DFT results

formula	case	functional	remark	q (stable for all EF in the 4H-SiC gap) [e]
C on Si's site near the interface of SiO2 on 4H-SiC(1-100)	1.3 Å into the amorphous SiO2 from interface 1, at a site bonded to 4 O	DFT (r2SCAN)	one site in one model; shallow levels aren't counted	0.00